Calculated properties

Calculations on MnFe$_3$Ni$_8$ [#69] (+1.5% shear strain between [001] and [010]) with hybrid DFT (HSE06) yield a net magnetic moment μ of 1.60 Bohr magnetons per atom.
With MGGAC, we obtain for Pt$_4$NiHg [#123] (on the lattice of Pt4NiZn) a net magnetic moment μ of 0.29 Bohr magnetons per atom.